Simulation summary

We ran r²SCAN+rVV10 on the reaction C-C + HBr → C-Br + H-C of one molecule with one C-C bond in amorphous C₉₆H₅₄ (a-C:H, [H] = 36 at.%) (at one 1.58 Å bond picked for a low transition state, with the attacked C bonded to 1 H and 2 C, and the leaving C to 4 C at angles of 91°, 113° and 133° to the bond, in the product) (remark: the glass is a bond-switching model; the search may have missed a lower form) and found that its Bader charge on the attacked C atom is -0.28 e, its q_Bader(leaving C) is 0.01 e, its net Bader charge on the reacting molecule's Br is -0.16 e and its Bader effective charge of the H atom that undergoes transfer is 0.00 e.